Simulation summary

RbH₂PO₄·H₂O (space group P2₁/c, #14) by r2SCAN => frequency of the strongest IR mode 2964 cm⁻¹, intensity of the strongest IR band 2530 km/mol, sum of infrared (IR) band intensities 11291 km/mol, highest infrared-active longitudinal optical mode frequency 3704 cm⁻¹
IrAsP (space group P2₁/c, #14) by r2SCAN => fixed-lattice el-ph contribution to dE_g/dT at 300 K -0.37 meV/K, band gap ZPR at fixed lattice parameters -73 meV, explicit electron-phonon contribution to the E_g shift at 300 K (zero-point plus thermal) -144 meV